Task: estimate the r²SCAN result for Pd5AlSb (P4/mmm).
Answer: calculated band gap including spin-orbit coupling 0.00 eV